Calculated properties

When the gas-phase reaction Bi(NMe2)3 → BiH(NMe2)2 + MeN=CH2 is calculated with transition-state theory on ωB97M-V//PBE0-D3(BJ) (remark: not checked against measurements), the base-10 logarithm of the high-pressure limiting rate constant (in s⁻¹) at 200 °C is -10.7, the base-10 logarithm of the high-pressure limiting rate constant (in s⁻¹) at 300 °C is -6.4 and the base-10 logarithm of the high-pressure limiting rate constant (in s⁻¹) at 400 °C is -3.4.
We ran transition-state theory on r²SCAN-D4//ωB97M-V on the gas-phase reaction BiH2Br → BiH + HBr (remark: not checked against measurements; the products need a change of spin) and found that its base-10 logarithm of the high-pressure limiting rate constant (in s⁻¹) at 200 °C is -0.6, its base-10 logarithm of the high-pressure limiting rate constant (in s⁻¹) at 300 °C is 1.9 and its base-10 logarithm of the high-pressure limiting rate constant (in s⁻¹) at 400 °C is 3.7.
When the gas-phase reaction AsH2(nPr) → AsH + C3H8 is calculated with transition-state theory on PBE0-D3(BJ) (remark: not checked against measurements; the products need a change of spin), the base-10 logarithm of the high-pressure limiting rate constant (in s⁻¹) at 200 °C is -8.7, the base-10 logarithm of the high-pressure limiting rate constant (in s⁻¹) at 300 °C is -4.9 and the base-10 logarithm of the high-pressure limiting rate constant (in s⁻¹) at 400 °C is -2.1.
We ran transition-state theory on ωB97M(2)//PBE0-D3(BJ) on the gas-phase reaction TiCpH(OMe)2 → TiCp(OMe) + MeOH (remark: not checked against measurements; the saddle lies below the separated products; the products need a change of spin) and found that its base-10 logarithm of the high-pressure limiting rate constant (in s⁻¹) at 200 °C is -11.3, its base-10 logarithm of the high-pressure limiting rate constant (in s⁻¹) at 300 °C is -6.8 and its base-10 logarithm of the high-pressure limiting rate constant (in s⁻¹) at 400 °C is -3.7.